Simulation summary

Q: What does r²SCAN give for tetragonal SnZn2Ag9 (space group P4/mmm, No. 123)?
A: The nearest neighbours (Ag–Ag) is 2.83 Å, the nearest neighbours (Ag–Zn) is 2.83 Å and the nearest neighbours (Ag–Sn) is 2.94 Å.

Task: estimate the r²SCAN result for tetragonal Sn2Pt2Rh4B (space group I4/mmm, No. 139).
Answer: plasma frequency 2.58 eV, rms Fermi velocity 2.48 ×10⁵ m/s, resistivity times mean free path 19.8 ×10⁻¹⁶ Ω m², lowest plasma frequency 2.32 eV, highest plasma frequency 2.69 eV and resistivity times mean free path along best axis 18.7 ×10⁻¹⁶ Ω m²

Q: What does r²SCAN give for orthorhombic Cr4Hf2Si5 (space group Ibam, No. 72)?
A: The states at the Fermi level per eV per atom of its element (Hf 5d) is 0.51, the states at the Fermi level per eV per atom of its element (Cr 3d) is 0.81 and the states at the Fermi level per eV per atom of its element (Si 3p) is 0.092.

Task: estimate the r²SCAN result for orthorhombic AuV12Si3 (space group Pmmm, No. 47).
Answer: mean Bader charge (V) 0.54 e, mean Bader charge (Au) -2.06 e and mean Bader charge (Si) -1.48 e

Q: What does r²SCAN give for monoclinic Al3Ga4Ag (space group C2/m, No. 12)?
A: The resistivity times mean free path along worst axis is 9.40 ×10⁻¹⁶ Ω m².

Q: What does r²SCAN give for Mg3Cu8Zn (space group R3m)?
A: The colour CIELAB (L*) is 89, the colour CIELAB (a*) is -1, the colour CIELAB (b*) is 9 and the colour CIELAB (C*) is 9.

Q: What does r²SCAN give for monoclinic YC2 (space group C2/m, No. 12)?
A: The reflectance (450 nm) is 35 %, the reflectance (550 nm) is 36 %, the reflectance (633 nm) is 38 % and the reflectance (650 nm) is 38 %.

Task: estimate the r²SCAN result for rhombohedral Ir3PaBa4O12 (space group R-3m, No. 166).
Answer: energy above hull 0.0 meV/atom, cohesive energy 5.89 eV/atom, density 8.73 g/cm³ and formation energy with spin-orbit coupling -2.404 eV/atom

Task: estimate the r2SCAN + spin-orbit coupling result for monoclinic MnNbP2O8 (space group P21/m, No. 11).
Answer: orbital moments (spins along [1 0 −0.54], Nb) -0.053 μB and orbital moments (spins along [1 0 0.45], Nb) -0.017 μB

Q: What does r2SCAN+rVV10 give for triclinic C12H17ClN2OS (space group P-1, No. 2)?
A: The gap slope with pressure is -106 meV/GPa, the computed gap slope with log volume is 1.20 eV, the computed least direct gap slope with log volume is 1.64 eV and the hydrostatic bulk modulus is 11.4 GPa.

Q: What does r²SCAN give for orthorhombic In2Ca (space group Imma, No. 74)?
A: The mean Bader charge (Ca) is 1.35 e and the mean Bader charge (In) is -0.68 e.

Task: estimate the r²SCAN result for rhombohedral SnSc2C (space group R-3m, No. 166).
Answer: absorption of a small sphere in water (400 to 700 nm) 16 μm²/μm³ and absorption of a small sphere in water (700 to 1350 nm) 5.1 μm²/μm³